Calculated properties

r2SCAN gives neutral Vac_Pt in PtPdAgB (space group R3m, no. 160) (28-atom simulation cell) a mean outward displacement of first-shell atoms from the defect site of 0.095 Å and a maximum change in position of a host atom of 0.113 Å.
PET-OMat-S (machine-learned potential) predicts that Ta₂NiAl₃ (space group P6₃/mmc, no. 194) has a C44 of 115.9 GPa, a Poisson's ratio (Voigt–Reuss–Hill average) of 0.217, a polycrystalline P-wave velocity of 5.879 km/s, a polycrystalline transverse sound velocity of 3.533 km/s and a θ_D^el of 474.1 K.